Computed values

Calculations on the gas-phase ion-pair formation e⁻ + Me2NNH2 → NMe2⁺ (rearranged) + NH2⁻ + e⁻ (parent molecule: 1,1-dimethylhydrazine) with r2SCAN-D4//ωB97X-D3(BJ) (remark: not checked against measurements) yield a thermochemical reaction threshold ΔE(0 K) of 7.70 eV.
Calculations on thermal ALD of CuAl on Al/Cu-terminated η2-CuAl(001) (axes b < c < a) from [Cu(iPr-amd)]2, then Al(CH3)2Cl, then H2 (doses: 10 Pa for 2 s then 100 Pa for 10 s then 100 Pa for 10 s, with 5 s purges, iPr-amd: N,N'-diisopropylacetamidinate) with a mean-field microkinetic model on optB88-vdW//rev-vdW-DF2 (worse than guessing on published processes) (remark: this model missed its lab check; growth from the precursor alone may be false; the precursor already loosens a ligand as it lands; the model has no sink for the precursor's carbon, so any that stays limits growth; saturation is unsure, as dense layers rebuild the surface; no growth of CuAl, with solid C favoured; that may be false, as this functional puts deposition too far uphill) yield a net Al atom uptake per ALD cycle at 200 °C of -0.020 atoms/nm² and a net Cu atom uptake per ALD cycle at 200 °C of -0.015 atoms/nm².
Calculations on the fourth transition structure for aqueous-phase cleavage of Ti-O in Ti(OH)3-OTi(OH)3 by H3PO4, as a cluster model of TiO2 (1 further explicit water, etchant at 1 mol/L, a path on which the metal first binds the new group; at this point: Ti-O breaks) with ωB97M-V/SMD//B3LYP-D4 yield a Ti–O(leaving group) Wiberg bond index of 0.09, a partial charge on the central Ti from IAO population analysis of 1.50 e and an IAO-derived partial atomic charge on the O being displaced of -0.79 e.
With RPBE//rev-vdW-DF2, we obtain for the reaction Ti(CH3)2(NH3)Cp2* → Ti(CH3)2Cp2* + NH3* on N/Ti-terminated TiN(100) a forward activation barrier from the adsorbed reactant of 0.52 eV.
Calculations on CHCO adsorbed on the Rh(100) surface with r2SCAN+rVV10//rev-vdW-DF2 (remark: the same calculation in rev-vdW-DF2 missed its lab check) yield a formation energy taking CH4(g), H2O(g) and H2(g) as reference states of 2.38 eV.
With HSE06 hybrid DFT, we obtain for the intralayer interstitial B_i in unsupported monolayer InSe (remark: the same atoms are lower as another defect; not checked against measurements) a neutral-defect formation energy with μ_B from α-B of 3.86 eV.
With HSE06 hybrid DFT, we obtain for interstitial O near the interface of amorphous ZrO2 on amorphous Al2O3 (3.2 Å into the amorphous ZrO2 from interface 2, bonded to 2 O at charge +2, bonded to 3 Zr at charge -2) (remark: one site in one model; its depth differs with its charge) a M_tot (spin) for charge state +2 of 0.00 Bohr magnetons, a nearest-neighbour distance of the O atom (O–O), q = +2 of 1.395 Å and an IAO atomic charge of O for the defect in charge state +2 of -0.02 e.
Calculations on Cr replacing Al in Al4Sb3As in P-43m, no. 215 (alloy with an ordered atomic arrangement) with r2SCAN+rVV10 yield a Bader charge of the Cr atom in charge state +1 of 0.86 e, a Bader charge of the Cr atom in charge state 0 of 0.86 e and a Bader charge of the Cr atom in charge state -1 of 0.79 e.
Calculations on solid copper hexafluoroacetylacetonate, Cu(hfac)2 (P-1 molecular crystal with 1 formula unit in the primitive unit cell) with rev-vdW-DF2 (remark: this method missed its lab check on differences between like compounds; melting and decomposition are ignored; this method overstates metal-organics' vapor pressures, on average over tenfold; a very soft mode may overstate the entropy and pressure; this functional's sublimation energies depend on the pseudopotentials) yield a decadic logarithm of the saturation pressure p_sat in Pa at 0 °C of -1.5, a decadic logarithm of the saturation pressure p_sat in Pa at 25 °C of 0.2 and a decadic logarithm of the saturation pressure p_sat in Pa at 50 °C of 1.6.
Calculations on an O atom (bonded to 2 In and 2 Ga at 1.93 to 2.25 Å) in amorphous ternary oxide containing indium and gallium in a mole ratio of 1 to 2 (defect-free quenched configuration #4) with r2SCAN meta-GGA (remark: such values missed their lab check; a learned potential made the glass) yield a ¹⁷O quadrupolar coupling constant C_Q of -3.50 MHz and an EFG asymmetry parameter η of 0.38.
Calculations on cyclo[CH2CH2CH2CH2CH2CH2] adsorbed on Si/Ti-terminated Ti5Si3(0001) with rev-vdW-DF2 (remark: this method missed its lab check on binding energies; the program warned about an electronic state) yield a free energy of adsorption with harmonic vibrational contributions at 200 °C and 10 Pa of 0.41 eV, a free energy of adsorption with harmonic vibrational contributions at 300 °C and 10 Pa of 0.64 eV and a free energy of adsorption with harmonic vibrational contributions at 400 °C and 10 Pa of 0.86 eV.
Calculations on the band of the bend of OH bonded to two Zn (one mode per cell) at the reacting site after the step O-H* + WF6 → O-WF5* + HF on amorphous InGaZnO4 with a surface OH density of 6.9 nm⁻² (simulation cell of 1.2 nm²) with rev-vdW-DF2 (remark: not checked against measurements; one small patch, and a learned potential made the glass; the product may have lower forms) yield an IR intensity per cell from the dynamic dipole normal to the surface of 1.4 km/mol.
With r2SCAN+rVV10 on r2SCAN geometries, we obtain for an Fe atom dissolved interstitially in amorphous Si3N4 (EF − E_VBM = Eg/2) (remark: not checked against measurements; a learned potential made the glass; the guest binds to a flaw of the glass in some cells; charge or spin leaves the guest in some cells; an electronic state is unsure) a thermodynamically stable charge state of 0.00 e.
With r2SCAN meta-GGA, we obtain for an O atom (bonded to 3 Ga; 3.17 Å from the defect) at interstitial H (charge -1; as H on metal; nearest metals Ga at 1.5 Å, Zn at 2.2 Å, Ga at 2.7 Å, Ga at 3.0 Å and Ga at 3.3 Å) in amorphous ternary oxide containing gallium and zinc in a mole ratio of 5 to 1 (remark: not checked against measurements; a learned potential made the glass; usually not the lowest form at this charge; includes a lasting rearrangement of the glass; without the cell's charged background, about 0.2 eV higher per unit of positive charge; with the core hole its sign may differ) an initial-state ΔBE(O 1s) vs. the O mean in the defect-free film of -0.24 eV and an initial-state oxygen 1s core-electron binding energy minus that of the same atom without the defect of 0.01 eV.
Calculations on a complex of Mg replacing Si and a C monovacancy in 4H-carborundum (4H polytype, charge 0, Cs symmetry, local vibrational mode: the 3rd highest of 3, mostly of atoms other than the defect's Mg, in a phonon gap) with r2SCAN meta-GGA yield a fraction of the mode's kinetic energy on a nearby C atom of 0.39, a kinetic energy fraction of the mode localized on the larger contributor of the 2 C neighbors at 2.08 Å from the defect Mg of 0.15, a lesser of the fractional contributions to the mode kinetic energy from the 2 C neighbours 2.08 Å away from the Mg of the defect of 0.14, a fraction of the mode's kinetic energy on a nearby Si atom of 0.06 and a fraction of the mode's kinetic energy localized on the defect's Mg atom of 0.03.
Calculations on Tc replacing Al in wurtzite aluminium nitride (charge +2, spin 1, about C3v symmetry, nucleus: Tc with 4 N at 1.89 to 1.94 Å, part of the defect and with the most spin) with DD-PBE0 on HSE06 geometries (remark: not checked against measurements) yield a quadrupole coupling constant CQ of ⁹⁹Tc of -1.13 MHz.
Calculations on the band of the symmetric Si-C stretch of CH3 bonded to Si (mixed with the bend of SiH bonded to three Si; one mode per cell) at the reacting site after the step Si-H* + SiMe3Cl → Si-SiMe3* + HCl on H/Si(100)-(2×1) at 1 ML coverage (one H on each dimerized Si) (simulation cell of 1.2 nm²) with r2SCAN+rVV10 (remark: not checked against measurements; the product may have lower forms) yield an IR intensity per cell from the dynamic dipole normal to the surface of 4.7 km/mol.
Calculations on a surface O atom (bonded to 2 La, and to Hf of the adsorbate; 0.2 Å below the adsorbate-free surface's top heavy atom) beside the adsorbed product of the step O-Hf(NMe2)3* + H2O → O-Hf(NMe2)2(OH)* + HNMe2 (earlier: Hf(NMe2)4 binds at O-H and loses NMe2 as HNMe2) on hydroxyl-covered hexagonal La2O3(0001) bearing 10.0 OH groups per square nanometer (surface coverage 0.83 nm⁻²) with HSE06 ΔSCF on r2SCAN+rVV10 geometries (remark: its lab check passed, but had no case like this; one of several forms of this termination; the surface is metastable, as it has a lower form; the product may have lower forms; a little less sure, as it converged slowly) yield an O 1s BE (vs. E_vac of the adsorbate-free surface, one-point calibration to experiment) of 532.34 eV.
With DFT (PBEsol), we obtain for the band of the Ge-O stretch of OH bonded to Ge (2 modes per cell) at the reacting site after the step O-H* + MoO2Cl2 → O-MoO2Cl* + HCl on Ge(100)-(2×1), with one OH and one H on each dimer, and every OH on the same side of the row (1.3 nm² cell) (remark: not checked against measurements; the product may have lower forms; rough, from few k-points) an IIR per cell (in-plane, x + y) of 170 km/mol.
With HSE06 hybrid DFT, we obtain for the nitrogen-vacancy–hydrogen complex near the interface of Al2O3-capped GaN(0001) (depth 6.2 Å in the GaN, N-polar (000-1) face against Al2O3, interface 2) (remark: one site in one model; a metastable level; this method missed its lab check) an energy of the +1/0 transition level relative to the valence-band edge of GaN of 1.97 eV.
Calculations on gaseous Ti(C2H5)3F with ωB97X-D3(BJ) yield a dipole moment μ of 1.81 D.
Calculations on an O atom (bonded to 4 Zn; 2.69 Å from the defect) at an O vacancy holding one H (charge +1; as H on metal; the missing O was bonded to 1 Ga and 3 Zn; nearest metals Ga at 1.8 Å, Zn at 2.1 Å, Zn at 2.6 Å, Zn at 2.8 Å and Ga at 3.2 Å) in amorphous ternary oxide containing gallium and zinc in a mole ratio of 1 to 5 with r2SCAN meta-GGA (remark: such values missed their lab check; a learned potential made the glass) yield a ¹⁷O quadrupolar coupling constant C_Q of -3.02 MHz and an EFG asymmetry parameter η of 0.85.
With PBEsol on r2SCAN geometries, we obtain for vanadium replacing Ti in titanium carbosilicide in P63/mmc, no. 194 (most favorable crystallographically distinct site) (remark: not checked against measurements) a defect formation energy of dissolved V, chemical potentials fixed by bulk V and bulk Ti of 0.59 eV.
Calculations on a complex of F replacing O and F replacing O in rutile (titanium(IV) oxide) (charge 0, spin 1, about C2 symmetry, nucleus: O with 3 Ti at 1.87 to 2.03 Å, 2.03 Å from the atom with the most spin, mean of 2 alike) with HSE06 hybrid DFT yield a ¹⁷O HFC principal value Aii (lowest in magnitude) of 0.29 MHz, an oxygen-17 hyperfine interaction tensor eigenvalue with the middle absolute value of 3.91 MHz, an oxygen-17 hyperfine interaction tensor eigenvalue farthest from zero of 4.82 MHz and a core contribution to the ¹⁷O Fermi contact term of -0.61 MHz.
Calculations on a vacuum-separated Hf0.5Zr0.5O2 (-111) slab containing 6 cation layers and constructed from the monoclinic structure (space group P21/c) (Hf and Zr in alternate planes, with 2 H2O taken up on each face, doped with 1 Si for Hf per 44 Å² cell, dopants in the outermost cation layer at the face with the higher vacuum level before doping) with LDA on r2SCAN+rVV10 geometries (remark: not checked against measurements; includes a lasting rearrangement of the host; sensitive to the arrangement of H) yield a vacuum-level step of the doped film minus that of the undoped film (each as the originally higher-level face minus the other) of -0.28 eV.
Calculations on Ni adsorbed on free-standing monolayer 1T-SnS2 with rev-vdW-DF2 (remark: at one charge the adatom has sunk in, nearly as a split interstitial; such values missed their lab check) yield a (+/2+) CTL above the VBM of -0.87 eV, a (+/2+) CTL below the CBM of 2.36 eV and an ε(+2/+1) vs. vacuum of -7.82 eV.
With r2SCAN+rVV10 on r2SCAN geometries, we obtain for amorphous SiO2 with one OH group to six Si, containing one interstitial Y atom (charge state q = +3, electron chemical potential at midgap, average over the cells' most stable sites) (remark: not checked against measurements; the glass is a bond-switching model) a solution energy relative to bulk Y of -0.89 eV and a dissolution energy with respect to a free Y atom of -5.22 eV.
With ωB97M-V/C-PCM//B3LYP-D4, we obtain for acid-promoted Hf-O bond hydrolysis of Hf(OH)3-OSi(OH)3 by H3O⁺ in aqueous solution (cluster model of Hf silicate) (hydrolysis in 1 M etchant with 3 extra explicit solvent waters) (remark: this method missed its lab check; includes the metal's uptake of water; the metal may hold too few waters; forms with a further bridge, which can be much lower, were left out) a G(TS) − ΣG(isolated reactants) for Hf–O bond cleavage at 25 °C of -24.8 kJ/mol.
Calculations on an O atom (bonded to 2 In and 1 Zn; to 2 In and 2 Zn without the defect; 2.77 Å from the defect) at interstitial H (charge +1; as a hydroxyl; nearest metals Zn at 2.4 Å, Zn at 2.5 Å, Zn at 2.5 Å, In at 2.6 Å and In at 2.7 Å) in amorphous In-Ga-Zn oxide (In:Ga:Zn = 5:1:3) with HSE06 on r2SCAN geometries (remark: such values missed their lab check; a learned potential made the glass; the structure isn't a minimum in HSE06; includes a lasting rearrangement of the glass) yield a ¹⁷O quadrupolar coupling constant C_Q of 4.54 MHz.
Calculations on InSb (F-43m) with Ge on 3.12% of the Sb sites (4.5×10²⁰ cm⁻³) (periodic array of neutral dopants, at the undoped r2SCAN+rVV10 lattice, no spin-orbit coupling) with TASK on r2SCAN geometries (remark: not checked against measurements) yield a number of free holes per dopant atom of 1.
With DFT (PBEsol), we obtain for Sr/Nb co-doped tetragonal Hf0.5Zr0.5O2 (P42/nmc) with 6.25% Sr and 12.5% Nb on the cation sites (relaxed lattice parameters and positions (zero stress), one Hf13Zr13Nb4Sr2O64 SQS, no configurational averaging) (remark: the same calculation in r2SCAN+rVV10 missed its lab check; the tetragonal cell is distorted, and is tetragonal only on average) an energy difference from the polar Pca2_1 phase, E − E(Pca2_1) of 10.9 meV per formula unit.
Calculations on the etch step (*O)SiF3 + HCl(g) → *OH + SiClF3(g) (HCl breaking the last Si-O back bond; once the site has reacted with 2 HF) on α-cristobalite SiO2(101) surface with 4.9 NH2 groups per nm² (in-plane cell area of 1.63 nm²) with HSE06-D3(BJ)//r2SCAN+rVV10 with a ωB97M-V cluster correction (remark: not checked against measurements; a better way to the gas may need less; the surface is metastable, as it has a lower form) yield a desorption energy of the gas-phase product of 0.48 eV.